First-principles data

According to DFT-PBEsol, MgCd3S2Se2 in R3m has a C13 of 38.65 GPa, a C33 of 87.56 GPa, a C44 of 14.00 GPa, a Poisson's ratio from the Hill-averaged bulk and shear moduli of 0.364, a longitudinal acoustic velocity (polycrystalline average) of 4.043 km s⁻¹ and an aggregate shear-wave velocity V_S of 1.868 km s⁻¹.